Simulation summary

r2SCAN predicts that the (001) surface of MgHf2S4 (space group C2/m) (11.0 Å film) has a surface energy of 1.75 J/m^2.
SevenNet-0 (machine-learned potential) predicts that the orthorhombic YBaNO(110) surface (space group #29) (10.9 Å thick layer) has a surface energy of 0.57 J/m^2.
r2SCAN+SOC gives the orthorhombic MoTi2Ge2Si4(001) surface (space group #21) (19.6 Å thick layer) a surface energy of 2.10 J/m^2.
PET-MAD-S 1.6 (machine-learned potential) predicts that the (100) surface of LaPdAuSn2 (space group P4/nmm) (6.9 Å film) has a surface energy of 0.96 J/m^2.
LDA+U gives the cubic CrNaCs2F6(110) surface (space group #225) (6.1 Å thick layer) (remark: doubtful: it includes the strain energy of another functional's geometry) a surface energy of 0.56 J/m^2.
PBEsol predicts that the (100) surface of Zn5SeTe4 (space group I-4m2) (8.5 Å film) has a surface energy of 0.33 J/m^2.
SevenNet-l3i5 (machine-learned potential) predicts that the tetragonal Al4Ru5Cr(110) surface (space group #123) (8.4 Å thick layer) has a surface energy of 2.32 J/m^2.
HSE06 predicts that the tetragonal Cu4Ag(101) surface (space group #129) (10.7 Å thick layer) (remark: doubtful: it includes the strain energy of another functional's geometry) has a surface energy of 1.30 J/m^2.
r2SCAN predicts that the (100) surface of NaLi2CrO4 (space group I-42m) (12.5 Å film) has a surface energy of 0.76 J/m^2.
rev-vdW-DF2 gives the trigonal Ag2Pt7(0001) surface (space group #162) (13.8 Å thick layer) (remark: doubtful: it includes the strain energy of another functional's geometry) a surface energy of 1.72 J/m^2.
HSE12 predicts that the hexagonal In2ZnIr(11-20) surface (space group #194) (11.1 Å thick layer) (remark: doubtful: it includes the strain energy of another functional's geometry) has a surface energy of 1.14 J/m^2.
r2SCAN+SOC gives the (10-10) surface of Au5Ag (space group P-62m) (4.3 Å film) (remark: doubtful: it includes the strain energy of another functional's geometry) a surface energy of 1.18 J/m^2.
r2SCAN gives the trigonal Al3BN2P2(11-20) surface (space group #156) (4.9 Å thick layer) a surface energy of 0.94 J/m^2.
PET-OMat-S (machine-learned potential) predicts that the trigonal Sn6InCu3Au2(10-10) surface (space group #164) (3.7 Å thick layer) has a surface energy of 0.49 J/m^2.
HSE06 predicts that the (001) surface of RhPt2 (space group I41/amd) (5.8 Å film) (remark: doubtful: it includes the strain energy of another functional's geometry) has a surface energy of 2.35 J/m^2.
PET-OMat-S (machine-learned potential) predicts that the (010) surface of MgCd2Se3 (space group Imm2) (6.4 Å film) has a surface energy of 0.31 J/m^2.
r2SCAN gives the orthorhombic NiScMg(001) surface (space group #63) (7.5 Å thick layer) a surface energy of 1.39 J/m^2.
LDA predicts that the tetragonal GeP(110) surface (12.5 Å thick layer) (remark: doubtful: it includes the strain energy of another functional's geometry) has a surface energy of 0.74 J/m^2.
SCAN+rVV10 predicts that the trigonal RhSrO6At(11-20) surface (space group #149) (5.4 Å thick layer) has a surface energy of 0.81 J/m^2.
SevenNet-l3i5 (machine-learned potential) gives the (110) surface of K2GeF6 (space group Fm-3m) (11.6 Å film) a surface energy of 0.18 J/m^2.
HSE06 predicts that the (100) surface of AgCd2AlS4 (space group I-42m) (14.3 Å film) has a surface energy of 0.63 J/m^2.
rev-vdW-DF2 gives the hexagonal AlAuTi(11-20) surface (space group #187) (4.3 Å thick layer) (remark: doubtful: it includes the strain energy of another functional's geometry) a surface energy of 1.72 J/m^2.
r2SCAN+D3(BJ) predicts that the cubic Al12Si(001) surface (space group #204) (7.6 Å thick layer) has a surface energy of 1.12 J/m^2.
WC predicts that the B2 HgCa(110) surface (15.8 Å thick layer) (remark: doubtful: it includes the strain energy of another functional's geometry) has a surface energy of 0.65 J/m^2.